Calculated properties

Compound, Symmetry, Case, Theory, V/N [Å3/atom]
InGaAlSbP4, Pm, -, WC, 22.9
As5 B1 Ga4, "R3m, #160", under uniaxial strain of +1% in the [11-20] direction, r²SCAN+D4, 20.8